Computed values

Formula & System & Method & Remark & Result \\
\hline
pair of neutral Na and Ru atoms in vacuum & lowest state found, E$_{int}$/V$_{nn}$, with V$_{nn}$ the nuclear repulsion energy & scalar-relativistic r2SCAN & not checked against measurements & screening function of the repulsive pair potential at 1.8 Å 0.000660; screening function of the repulsive pair potential at 2 Å 0.000180; screening function of the repulsive pair potential at 2.2 Å -0.000120; screening function of the repulsive pair potential at 2.4 Å -0.000301 \\
pair of neutral Na and Tl atoms in vacuum & lowest state found, E$_{int}$/V$_{nn}$, with V$_{nn}$ the nuclear repulsion energy & scalar-relativistic r2SCAN & not checked against measurements & screening function of the repulsive pair potential at 0.6 Å 0.0354; screening function of the repulsive pair potential at 0.7 Å 0.0245; screening function of the repulsive pair potential at 0.8 Å 0.0175 \\
pair of neutral Zr and Te atoms in vacuum & lowest state found, E$_{int}$/V$_{nn}$, with V$_{nn}$ the nuclear repulsion energy & scalar-relativistic r2SCAN & not checked against measurements & screening function of the repulsive pair potential at 0.8 Å 0.0163; screening function of the repulsive pair potential at 0.9 Å 0.0115; screening function of the repulsive pair potential at 1 Å 0.00841 \\
pair of neutral O and Rb atoms in vacuum & lowest state found, E$_{int}$/V$_{nn}$, with V$_{nn}$ the nuclear repulsion energy & scalar-relativistic r2SCAN & not checked against measurements & screening function of the repulsive pair potential at 1 Å 0.0102; screening function of the repulsive pair potential at 1.1 Å 0.00658; screening function of the repulsive pair potential at 1.2 Å 0.00420; screening function of the repulsive pair potential at 1.3 Å 0.00262; screening function of the repulsive pair potential at 1.4 Å 0.00153; screening function of the repulsive pair potential at 1.5 Å 0.000738 \\
pair of neutral Zn and Nb atoms in vacuum & lowest state found, E$_{int}$/V$_{nn}$, with V$_{nn}$ the nuclear repulsion energy & scalar-relativistic r2SCAN & not checked against measurements & screening function of the repulsive pair potential at 0.3 Å 0.134; screening function of the repulsive pair potential at 0.35 Å 0.105; screening function of the repulsive pair potential at 0.4 Å 0.0833; screening function of the repulsive pair potential at 0.45 Å 0.0668; screening function of the repulsive pair potential at 0.5 Å 0.0545; screening function of the repulsive pair potential at 0.6 Å 0.0356 \\
pair of neutral Ru and Au atoms in vacuum & lowest state found, E$_{int}$/V$_{nn}$, with V$_{nn}$ the nuclear repulsion energy & scalar-relativistic r2SCAN & not checked against measurements & screening function of the repulsive pair potential at 0.9 Å 0.00770; screening function of the repulsive pair potential at 1 Å 0.00522; screening function of the repulsive pair potential at 1.1 Å 0.00357; screening function of the repulsive pair potential at 1.2 Å 0.00246; screening function of the repulsive pair potential at 1.3 Å 0.00170; screening function of the repulsive pair potential at 1.4 Å 0.00116 \\
pair of neutral Pt and Au atoms in vacuum & lowest state found, E$_{int}$/V$_{nn}$, with V$_{nn}$ the nuclear repulsion energy & scalar-relativistic r2SCAN & not checked against measurements; lacks spin-orbit coupling, which matters here & screening function of the repulsive pair potential at 1.2 Å 0.00187; screening function of the repulsive pair potential at 1.3 Å 0.00130; screening function of the repulsive pair potential at 1.4 Å 0.000883; screening function of the repulsive pair potential at 1.5 Å 0.000588; screening function of the repulsive pair potential at 1.6 Å 0.000379; screening function of the repulsive pair potential at 1.8 Å 0.000127 \\
pair of neutral Ca and Cd atoms in vacuum & lowest state found, E$_{int}$/V$_{nn}$, with V$_{nn}$ the nuclear repulsion energy & scalar-relativistic r2SCAN & not checked against measurements & screening function of the repulsive pair potential at 1.2 Å 0.00551; screening function of the repulsive pair potential at 1.3 Å 0.00410; screening function of the repulsive pair potential at 1.4 Å 0.00308; screening function of the repulsive pair potential at 1.5 Å 0.00232; screening function of the repulsive pair potential at 1.6 Å 0.00178; screening function of the repulsive pair potential at 1.8 Å 0.00108 \\